compound  space group  method  result
Li2InAl  Pmma  r²SCAN  principal plasma energy ratio ħω_p,mid/ħω_p,max 0.99; α_sol (flat surface) 41 %; visible light transmittance of a film 10 nm thick 10 %; plasmonic FOM (−Re ε/Im ε) at 250 nm 2.58; reflectance at 250 nm 79 %; polarization-dependent reflectance difference (250 nm) 1 points
Zr3Se4  Cmmm  r²SCAN  principal plasma energy ratio ħω_p,mid/ħω_p,max 0.75; α_sol (flat surface) 44 %; visible light transmittance of a film 200 nm thick 0.00 %; plasmonic FOM (−Re ε/Im ε) at 555 nm 0.25; reflectance at 555 nm 34 %; polarization-dependent reflectance difference (555 nm) 15 points
Pt3S4  Fmmm  r2SCAN+rVV10  principal plasma energy ratio ħω_p,mid/ħω_p,max 0.96; α_sol (flat surface) 68 %; visible light transmittance of a film 10 nm thick 53 %; plasmonic FOM (−Re ε/Im ε) at 633 nm 0.00; reflectance at 633 nm 28 %; polarization-dependent reflectance difference (633 nm) 12 points
Sr7LaSi16  Cmmm  r2SCAN+rVV10  principal plasma energy ratio ħω_p,mid/ħω_p,max 0.77; α_sol (flat surface) 37 %; visible light transmittance of a film 10 nm thick 58 %; plasmonic FOM (−Re ε/Im ε) at 633 nm 1.48; reflectance at 633 nm 62 %; polarization-dependent reflectance difference (633 nm) 54 points
LiGe3As3  R3m  r2SCAN+rVV10  principal plasma energy ratio ħω_p,mid/ħω_p,max 1; α_sol (flat surface) 52 %; visible light transmittance of a film 10 nm thick 23 %; plasmonic FOM (−Re ε/Im ε) at 1064 nm 0.25; reflectance at 1064 nm 59 %; polarization-dependent reflectance difference (1064 nm) 16 points
K6AlO3  P-1  r²SCAN  principal plasma energy ratio ħω_p,mid/ħω_p,max 0.93; α_sol (flat surface) 31 %; visible light transmittance of a film 10 nm thick 98 %; plasmonic FOM (−Re ε/Im ε) at 633 nm 7.27; reflectance at 633 nm 87 %; polarization-dependent reflectance difference (633 nm) 6 points
Ca4TlPb3  I4/mmm  r²SCAN  principal plasma energy ratio ħω_p,mid/ħω_p,max 1; α_sol (flat surface) 33 %; visible light transmittance of a film 10 nm thick 51 %; plasmonic FOM (−Re ε/Im ε) at 800 nm 1.45; reflectance at 800 nm 75 %; polarization-dependent reflectance difference (800 nm) 35 points
Pd4S (tetrapalladium sulfide)  P-42_1c  r²SCAN  principal plasma energy ratio ħω_p,mid/ħω_p,max 1; α_sol (flat surface) 45 %; visible light transmittance of a film 10 nm thick 32 %; plasmonic FOM (−Re ε/Im ε) at 633 nm 0.01; reflectance at 633 nm 50 %; polarization-dependent reflectance difference (633 nm) 2 points
Ag4Br  Cmcm  r²SCAN  principal plasma energy ratio ħω_p,mid/ħω_p,max 0.89; α_sol (flat surface) 42 %; visible light transmittance of a film 10 nm thick 34 %; plasmonic FOM (−Re ε/Im ε) at 633 nm 0.00; reflectance at 633 nm 54 %; polarization-dependent reflectance difference (633 nm) 5 points
Y4ZrN3Cl4  R-3m  r2SCAN+D4  principal plasma energy ratio ħω_p,mid/ħω_p,max 1; α_sol (flat surface) 55 %
YScTe6  Pmmn  r2SCAN+rVV10  principal plasma energy ratio ħω_p,mid/ħω_p,max 0.99; α_sol (flat surface) 42 %; visible light transmittance of a film 10 nm thick 52 %; plasmonic FOM (−Re ε/Im ε) at 1064 nm 2.34; reflectance at 1064 nm 70 %; polarization-dependent reflectance difference (1064 nm) 63 points
VRuRh6Ir  Fmm2  r²SCAN  principal plasma energy ratio ħω_p,mid/ħω_p,max 0.86; α_sol (flat surface) 21 %; visible light transmittance of a film 10 nm thick 8 %; plasmonic FOM (−Re ε/Im ε) at 633 nm 0.76; reflectance at 633 nm 78 %; polarization-dependent reflectance difference (633 nm) 0 points
Te5Se  I4/mmm  r2SCAN+rVV10  principal plasma energy ratio ħω_p,mid/ħω_p,max 1; α_sol (flat surface) 3 %; visible light transmittance of a film 10 nm thick 28 %; plasmonic FOM (−Re ε/Im ε) at 633 nm 10.85; reflectance at 633 nm 97 %; polarization-dependent reflectance difference (633 nm) 1 points
Ba3La2Ge2Se4  P6_3/mmc  r2SCAN+rVV10  principal plasma energy ratio ħω_p,mid/ħω_p,max 1; α_sol (flat surface) 66 %; visible light transmittance of a film 200 nm thick 0.00 %; plasmonic FOM (−Re ε/Im ε) at 555 nm 0.00; reflectance at 555 nm 25 %; polarization-dependent reflectance difference (555 nm) 3 points
hcp Al  P63/mmc  r²SCAN  principal plasma energy ratio ħω_p,mid/ħω_p,max 0.93; α_sol (flat surface) 7 %; visible light transmittance of a film 200 nm thick 0.00 %; plasmonic FOM (−Re ε/Im ε) at 555 nm 4.17; reflectance at 555 nm 94 %; polarization-dependent reflectance difference (555 nm) 1 points
Ni2RhIr2  Cm  r2SCAN+rVV10  principal plasma energy ratio ħω_p,mid/ħω_p,max 0.93; α_sol (flat surface) 23 %; visible light transmittance of a film 10 nm thick 9 %; plasmonic FOM (−Re ε/Im ε) at 633 nm 0.73; reflectance at 633 nm 78 %; polarization-dependent reflectance difference (633 nm) 2 points